Computed values

1. the first intermediate in the aqueous cleavage of the Si-Si bond of SiF3-SiF3 (a cluster model of silicon) by HF, 3 further explicit waters, etchant at 1 mol/L, associative path; at this point: adduct: ωB97M-V/SMD//B3LYP-D4 WBI(Si–Si_leaving) 0.81, net atomic charge of the silicon centre from intrinsic atomic orbitals 1.66 e, IAO-derived partial atomic charge on the Si being displaced 1.55 e
2. second transition state in the aqueous oxidation of the Si-Si bond of SiH2(OH)-SiH3 (a cluster model of silicon) by H2O2 with HCl, 3 further explicit waters, etchant at 1 mol/L, its parts already together, multistep oxidation; at this point: H transfer: ωB97M-V/SMD//B3LYP-D4 WBI(Si–Si_leaving) 0.97, net atomic charge of the silicon centre from intrinsic atomic orbitals 0.80 e, IAO-derived partial atomic charge on the Si being displaced 0.33 e
3. TS2, oxidation of Si-Si by H₂O₂ in water, cluster SiH(SiH₃)₂-SiH₃ (silicon model), 4 further explicit waters, etchant at 1 mol/L, multistep oxidation; at this point: Si-O forms, Si-Si breaks, O-O breaks and 2 H transfers: ωB97M-V/SMD//B3LYP-D4 WBI(Si–Si_leaving) 0.69, net atomic charge of the silicon centre from intrinsic atomic orbitals -0.02 e, IAO-derived partial atomic charge on the Si being displaced 0.66 e, Si-O WBO (bond being formed) 0.17
4. first TS of aqueous H₂O₂-mediated Si-Si bond oxidation in the silicon model cluster SiH₂(SiH₃)-SiH₃, 4 further explicit waters, etchant at 1 mol/L, multistep oxidation; at this point: Si-O forms and 2 H transfers: ωB97M-V/SMD//B3LYP-D4 WBI(Si–Si_leaving) 0.95, net atomic charge of the silicon centre from intrinsic atomic orbitals 0.17 e, IAO-derived partial atomic charge on the Si being displaced 0.49 e
5. first intermediate in the aqueous cleavage of the Si-Si bond of SiH2F-SiH3 (a cluster model of silicon) by water (helped by NH3), 3 further explicit waters, etchant at 1 mol/L, associative path; at this point: adduct: ωB97M-V/SMD//B3LYP-D4 WBI(Si–Si_leaving) 0.94, net atomic charge of the silicon centre from intrinsic atomic orbitals 0.92 e, IAO-derived partial atomic charge on the Si being displaced 0.28 e, Si–O Wiberg index for the newly created bond 0.51
6. second transition state in the aqueous cleavage of the Si-Si bond of Si(SiH₃)F₂-SiH₃ (a cluster model of silicon) by HF₂⁻, 4 further explicit waters, etchant at 1 mol/L, associative path; at this point: Si-F forms and H transfer: ωB97M-V/SMD//B3LYP-D4 WBI(Si–Si_leaving) 0.86, net atomic charge of the silicon centre from intrinsic atomic orbitals 1.27 e, IAO-derived partial atomic charge on the Si being displaced 0.24 e, Si-F WBO (bond being formed) 0.17
7. fourth transition state in the aqueous cleavage of the Si-Si bond of SiF3-SiH3 (a cluster model of silicon) by NH2O⁻, 3 further explicit waters, etchant at 1 mol/L, associative path; at this point: Si-O forms: ωB97M-V/SMD//B3LYP-D4 WBI(Si–Si_leaving) 0.86, net atomic charge of the silicon centre from intrinsic atomic orbitals 1.62 e, IAO-derived partial atomic charge on the Si being displaced 0.25 e, Si-O WBO (bond being formed) 0.17
8. first transition state in the aqueous oxidation of the Si-Si bond of SiH(OSiH3)2-SiH3 (a cluster model of silicon's native oxide) by peracetic acid with HF, 3 further explicit waters, etchant at 1 mol/L, its parts already together, multistep oxidation; at this point: Si-O forms and 3 H transfers: ωB97M-V/SMD//B3LYP-D4 WBI(Si–Si_leaving) 0.94, net atomic charge of the silicon centre from intrinsic atomic orbitals 1.18 e, IAO-derived partial atomic charge on the Si being displaced 0.34 e, Si-O WBO (bond being formed) 0.27
9. the first transition state in the aqueous cleavage of the Si-Si bond of Si(OH)3-SiH(SiH3)2 (a cluster model of silicon) by HF, 3 further explicit waters, etchant at 1 mol/L, associative path; at this point: Si-F forms: ωB97M-V/SMD//B3LYP-D4 WBI(Si–Si_leaving) 0.87, net atomic charge of the silicon centre from intrinsic atomic orbitals 1.58 e, IAO-derived partial atomic charge on the Si being displaced -0.08 e, Si-F WBO (bond being formed) 0.20
10. second transition state in the aqueous oxidation of the Si-Si bond of SiF3-SiH2CH3 (a cluster model of carbon-doped silicon) by peracetic acid, 3 further explicit waters, etchant at 1 mol/L, multistep oxidation; at this point: Si-O forms, Si-Si breaks, O-O breaks and H transfer: ωB97M-V/SMD//B3LYP-D4 WBI(Si–Si_leaving) 0.69, net atomic charge of the silicon centre from intrinsic atomic orbitals 1.71 e, IAO-derived partial atomic charge on the Si being displaced 0.59 e
11. second transition state in the aqueous cleavage of the Si-Si bond of SiH(OSiH3)(SiH3)-SiH3 (a cluster model of silicon's native oxide) by NH2O⁻, 3 further explicit waters, etchant at 1 mol/L, associative path; at this point: Si-Si breaks: ωB97M-V/SMD//B3LYP-D4 WBI(Si–Si_leaving) 0.20, net atomic charge of the silicon centre from intrinsic atomic orbitals 1.11 e, IAO-derived partial atomic charge on the Si being displaced -0.18 e
12. intermediate in the aqueous oxidation of the Si-Si bond of Si(OH)3-SiH2SiH3 (a cluster model of silicon) by peracetic acid, 3 further explicit waters, etchant at 1 mol/L, multistep oxidation; at this point: adduct: ωB97M-V/SMD//B3LYP-D4 WBI(Si–Si_leaving) 0.82, net atomic charge of the silicon centre from intrinsic atomic orbitals 1.52 e, IAO-derived partial atomic charge on the Si being displaced 0.11 e